First-principles data

crystal; theory; Al-Br bond length in the transition state (breaking bond) [Å]; TS imaginary mode frequency with a frozen slab (absolute value) [cm^-1]; net QTAIM charge on the adsorbate in the transition state [e]; ZPE(TS) − ZPE(reactant state) [eV]
AlH₃Br* dissociation to AlH₃* + Br* at the (110) surface of tungsten; rev-vdW-DF2; 3.10; 70; -0.54; -0.03
the reaction AlBr2* → AlBr* + Br* on Al-terminated Al3Ti(110); rev-vdW-DF2; 3.17; 50; -0.92; -0.01